Calculated properties

PBEsol on r2SCAN geometries predicts that one impact of a neutral 50 eV Ar atom on Si$_{0.5}$Ge$_{0.5}$(100)-p(2×2) (clean, buckled dimers) (incident at 55° from the normal, on a line that passes 1.65 Å from Ge at the top and 1.99 Å from Ge 1.5 Å below the top, slab at 0 K) (remark: not checked against measurements; not converged with the k-mesh; one trajectory, not a mean) has a lasting energy change (of the relaxed slab and whatever left it, at rest, over the untouched slab and the free projectile) of 2.45 eV. rev-vdW-DF2 predicts that the band of the bend of GeH bonded to three Ge (10 modes per cell) at the reacting site before the step Ge-H* + SiMe3(NMe2) → Ge-SiMe3* + HNMe2 on H-terminated Ge(111) (one H per surface Ge atom) (1.2 nm² cell) has a harmonic wavenumber (intensity-weighted mean) of 534 cm-1. RPBE//r2SCAN+rVV10 gives the reaction Sn(NMe3)* + 4 F* → Sn vacancy + SnF4(NMe3)(g) at a top Sn atom (originally bonded to 6 F) on SnF4(001) (1.65 nm² cell) (remark: not checked against measurements) a desorption energy of the etch product of 1.50 eV. a mean-field microkinetic model on optB88-vdW//rev-vdW-DF2 (worse than guessing on published processes) gives thermal Ir ALD on Ir(100) with CpIr(butadiene) as the precursor and NH$_{3}$ as the co-reactant (doses: 10 Pa for 2 s then 100 Pa for 10 s, with 5 s purges) (remark: this model missed its lab check; the model has no sink for the precursor's carbon, so any that stays limits growth; near this end, the cycles swing, perhaps falsely, and their mean is taken) a lowest temperature of the ALD window (scanned from 50 to 400 °C) of 375 °C. rev-vdW-DF2 gives hydrogen adatom on Si-terminated Mo$_{3}$Si(110) bearing 8.9 preadsorbed Si atoms per square nanometre (1.35 nm² cell) a shortest bond from adsorbate H to surface Si of 1.50 Å. PBEsol (partly with r2SCAN force constants) + T-matrix predicts that magnesium incorporated on the zinc sublattice in zincite (ZnO) (neutral) (remark: not checked against measurements) has a lowest resonant phonon-scattering frequency (sharp or broad, from the scattering phase shifts) of 5.1 THz. ωB97X-D3(BJ) predicts that the transition state of the gas-phase abstraction Ru(Me-amd)2(CO)2 + OH → Ru(CH3NC(CH2)NCH3)(Me-amd)(CO)2 + H2O (doublet path; Me-amd: N,N'-dimethylacetamidinate) has a magnitude of the imaginary frequency of 1092 cm-1, a total Hirshfeld charge on the first reactant's atoms of 0.08 e and a net spin population on the first reactant's atoms of 0.37. HSE06 ΔSCF on r2SCAN+rVV10 geometries predicts that a surface O atom (bonded to H and 2 Ti; 0.8 Å below the adsorbate-free surface's top heavy atom) beside intact adsorbed EtCOOH on surface-hydroxylated anatase TiO$_{2}$(001) (4.7 OH_t/nm²) (coverage 0.78 per nm²) (remark: the real surface's full reconstruction is left out) has a core-level O 1s binding energy (from the vacuum level of the adsorbate-free surface, calibrated to one measured line) of 536.95 eV and a core-level O 1s binding-energy shift (relative to the substrate's own line) of 1.19 eV. RPBE-D3//r2SCAN+rVV10 predicts that acetic acid adsorbed on bare 4H-SiC(11-20) (coverage 0.93 per nm², reacted: split into C2H3O2 (on C and Si) and H (on C), 1 O-H bond opened) (remark: the same calculation in r2SCAN+rVV10 missed its lab check; other products may be lower) has a reactive adsorption energy from the gas (negative if exothermic) of -4.61 eV. LAK on r2SCAN geometries predicts that an O atom (bonded to 1 In and 3 Zn; 3.23 Å from the defect) at an O vacancy (charge 0; the missing O was bonded to 1 In and 3 Zn; nearest metals Zn at 1.5 Å, Zn at 1.7 Å, Zn at 1.8 Å, In at 2.8 Å and In at 2.9 Å) in amorphous In-Zn mixed oxide with a molar In-to-Zn ratio of 1:2 (remark: such values missed their lab check; a learned potential made the glass) has a quadrupole coupling C_Q of ¹⁷O of 2.49 MHz. RPBE//rev-vdW-DF2 predicts that the reaction Hf(HN(CH3)2)(N(CH3)2)3(NH2)* → Hf(N(CH3)2)3(NH2)* + HN(CH3)2* on Hf/N-terminated HfN(100) (remark: this method puts whole depositions too far uphill) has a reaction energy (each species adsorbed separately) of -1.10 eV. rev-vdW-DF2 predicts that AlI3 adsorbed on Al/Co-terminated CoAl(110) precovered with 3.3 I per nm² (0.91 nm² cell) (remark: this method missed its lab check on clean surfaces; an adsorbate has partly split; it may split as it lands; a ligand has nearly left the adsorbed molecule) has a change in adsorption energy from the clean surface (positive if weaker) of 0.83 eV. r2SCAN+rVV10 predicts that HNMe2 adsorbed on bare α-Al2O3(1-102) (coverage 0.82 per nm², intact) has an adsorption energy (negative if bound) of -2.02 eV. r2SCAN+rVV10//rev-vdW-DF2 gives AlI2 adsorbed on Al-terminated NiAl(100) (remark: the same calculation in rev-vdW-DF2 missed its lab check; an adsorbate has partly split; some starts fell apart, so it may be short-lived) a formation energy (against Al(s), HI(g) and H2(g)) of -3.98 eV. r2SCAN+rVV10 predicts that an isolated Co adatom on Zr(0001) (remark: this method missed its lab check on barriers; the adatom is metastable, as it's lower once it enters or rearranges the surface; functionals disagree on its spin; the slab's magnetism may be an artefact) has a hopping diffusion barrier in the easiest direction of 0.156 eV. harmonic transition-state theory on optB88-vdW//rev-vdW-DF2 predicts that the reaction TiCpCl3* → Ti(cyclo[CCHCHCHCH])Cl3* + H* on Al-terminated Al3Ti(110) precovered with 5.0 C2H5 per nm² (1.4 nm² cell) (remark: the same calculation in rev-vdW-DF2 missed its lab check on clean surfaces' barriers; the layer rearranges into a higher form than its reference, and a lower one may exist; may be too fast, as any rise to the separated fragments isn't counted) has a log10 of the forward rate constant in s⁻¹ (200 °C) of -12.1, a log10 of the forward rate constant in s⁻¹ (300 °C) of -7.8, a log10 of the forward rate constant in s⁻¹ (400 °C) of -4.8 and a log10 of the reaction probability per collision from the gas (300 °C, if the layer doesn't block it) of -19.8. ωB97M-V/SMD//B3LYP-D4 gives the third transition state in the aqueous cleavage of the Hf-O bond of Hf(OH)3-OTi(OH)3 (a cluster model of doped or mixed HfO2) by HCl (3 further explicit waters, etchant at 1 mol/L, its parts already together, a path on which the metal first binds the new group; at this point: Hf-O breaks) a Hf-O Wiberg bond order (bond to the leaving group) of 0.10 and an intrinsic atomic orbital charge on the leaving O of -0.69 e. r2SCAN+rVV10 with HSE06 band edges predicts that Ca on Mo's site in 2H-MoTe2 (space group P63/mmc) (in the growth that favours it most, with chemical potentials relative to the elements of -3.83 eV for Ca and -0.92 eV for Mo) (remark: a lower state may be missing; not checked against measurements) has a formation energy with Fermi level at valence band top (charge -3) of 6.14 eV and a formation energy with Fermi level at valence band top (charge -4) of 7.56 eV. DD-r2SCAN predicts that an interstitial tantalum atom in β-Si$_{3}$N$_{4}$ (net spin 0 μB at charge -1 and 1 μB at charge -2, in a metastable form at charge -1) (remark: one charge is never the lowest (negative U); a lower electronic state was found; the same atoms are lower as another defect) has a transition level above valence band (-1/-2) of 4.53 eV and a transition level below conduction band (-1/-2) of 2.42 eV. rev-vdW-DF2 gives the reaction Al(CH3)2Cl* → Al(CH3)Cl* + CH3* on Al-terminated RuAl(100) precovered with 3.1 (Cp) per nm² (1.61 nm² cell) (remark: this method missed its lab check on clean surfaces' barriers; the saddle has no imaginary mode on a rigid slab; it binds differently on the clean surface; the clean surface's cell may differ in width) an energy of the transition state less that on the clean surface, both relative to the gas of 1.27 eV. r²SCAN predicts that an In atom (bonded to 5 O at 2.05 to 2.26 Å) in a-InGaZnO (In:Ga:Zn = 2:3:1) (defect-free, quenched sample 6) (remark: such values missed their lab check, which had only other elements; a learned potential made the glass; the sign means little, as η is near 1) has a quadrupole coupling C_Q of ¹¹⁵In of 162 MHz and a field-gradient asymmetry η of 0.97. RPBE//rev-vdW-DF2 predicts that N2H4 adsorbed on Ru(0001) precovered with 1.9 (MeCp) per nm² (1.59 nm² cell) (remark: the same calculation in rev-vdW-DF2 missed its lab check on clean surfaces; the clean surface's cell may differ in width) has a change in adsorption energy from the clean surface (positive if weaker) of 0.44 eV. r²SCAN predicts that an In atom (bonded to 4 O at 2.00 to 2.09 Å) in a-InGaZnO (In:Ga:Zn = 1:4:1) (defect-free, quenched sample 6) (remark: such values missed their lab check, which had only other elements; a learned potential made the glass) has a quadrupole coupling C_Q of ¹¹⁵In of 189 MHz and a field-gradient asymmetry η of 0.67. r²SCAN gives an extra Nb atom in amorphous Ni55W45 (relaxed from the largest voids, mean over sites) (remark: not checked against measurements; a learned potential made the glass) a solution energy (against bulk Nb) of 0.01 eV. r2SCAN+rVV10 on rescaled r2SCAN geometries predicts that C bound to the Al vacancy in cubic PtAl$_{2}$ (space group #225) (C next to 4 Al and 1 Pt, host Pt displaced off the lattice sites) (remark: not checked against measurements; the lowest interstitial has a host atom off its site, which may take a high barrier to reach; in the undisturbed crystal it would dissolve less, bind to vacancies more strongly and perhaps move faster) has a binding energy of interstitial C to the vacancy (positive if they attract, without zero-point energy) of 0.57 eV and a binding energy of interstitial C to the vacancy (positive if they attract, with zero-point energy from r2SCAN) of 0.55 eV. HSE06 gives N on O's site next to W on In's site in InGaZnO4 (space group P2/m) (Ga and Zn ordered in rows, charge +1, spin 1/2, on the In site with 6 O at a mean 2.19 Å and the O site with 1 Ga and 3 In at a mean 2.15 Å, about Cs symmetry) (remark: sensitive to the k-mesh) a net spin on all the Ga atoms of 0.00 electrons, a net spin on all the In atoms of 0.04 electrons, a net spin on all the N atoms of -0.04 electrons, a net spin on all the O atoms of 0.20 electrons, a net spin on all the W atoms of 0.79 electrons and a net spin on all the Zn atoms of 0.01 electrons. harmonic transition-state theory on optB88-vdW//rev-vdW-DF2 gives the reaction Mo(CH2CHCH2)Cp(CO)2* + H* → Mo(CH2CHCH2)(CO)2* + CpH* on Mo(321) precovered with 10.8 H per nm² (1.67 nm² cell) (remark: the same calculation in rev-vdW-DF2 missed its lab check on clean surfaces' barriers; an adsorbate's ring lies on the surface, and has nearly left its metal; the barrier may be too high, as the path starts above the reactants' lowest state; a lower path, on which other bonds change too, may exist; the barrier may be too low, as DFT didn't follow the whole path; DFT didn't follow the whole path; may be too fast, as any rise to the separated fragments isn't counted) a log10 of the forward rate constant in s⁻¹ (200 °C, per site at unit coverages) of -4.0, a log10 of the forward rate constant in s⁻¹ (300 °C, per site at unit coverages) of -0.9 and a log10 of the forward rate constant in s⁻¹ (400 °C, per site at unit coverages) of 1.4. ωB97M-V//ωB97X-D3(BJ) gives the gas-phase dissociation MgPh2 → MgPh + Ph (remark: not checked against measurements) a bond dissociation energy at 0 K of 3.15 eV. HSE06 ΔSCF on r2SCAN+rVV10 geometries gives a surface O atom (bonded to 2 Ga, and to C of the adsorbate; 0.9 Å above the adsorbate-free surface's top heavy atom) beside intact adsorbed HCOOH on bare (010) β-Ga$_{2}$O$_{3}$ (coverage 0.73 per nm²) (remark: its lab check passed, but had no case like this; the surface is metastable, as it has a lower form; at best metastable, as a reacted form is lower; a bond of the surface opens) a core-level O 1s binding energy (from the vacuum level of the adsorbate-free surface, calibrated to one measured line) of 537.71 eV and a core-level O 1s binding-energy shift (relative to the substrate's own line) of 1.41 eV. LDA on r2SCAN+rVV10 geometries gives a short-circuited metal-ferroelectric-metal stack of orthorhombic Pca2_1 Hf$_{0.5}$Zr$_{0.5}$O$_{2}$(001) with SrO-terminated SrVO$_{3}$(001) on both sides (8 cation planes thick, ordered alloy, cubic perovskite SrVO3 strained to fit the film, abrupt single-domain model, polarization counted from cubic fluorite) (remark: not checked against measurements; the electrode is strained by up to 6.8%; sensitive to spin) an out-of-plane electric field in the film (negative if it opposes the polarization) of 4.1 MV/cm. HSE06 gives an oxygen vacancy neighboring silicon incorporated on the hafnium sublattice in m-HfO$_{2}$ (on the O site with 3 Hf neighbours at a mean 2.08 Å, net spin 1 μB at charge +1 and 0 μB at charge 0, in a metastable form at charge +1) (remark: one charge is never the lowest (negative U); the host also self-traps holes; such barriers missed their lab check, and real ones can be far lower) a classical capture barrier from the configuration-coordinate curves (hole capture at charge 0) of 0.80 eV and a Marcus capture barrier (hole capture at charge 0) of 0.58 eV. HSE06 predicts that a Ga atom (bonded to 4 N at 1.86 to 1.98 Å; 1.9 Å from the defect's centre; 1.7 Å into the GaN from the interface at the N face (000-1) of GaN) at an N dangling bond (backed by three Ga) (charge -1; 1.1 Å into the GaN from the interface at the N face (000-1) of GaN) in a stack of Al$_{2}$SiO$_{5}$/GaN(0001) (remark: one small model of the interface) has an intrinsic-atomic-orbital (IAO) charge of Ga (ground state) of 0.84 e.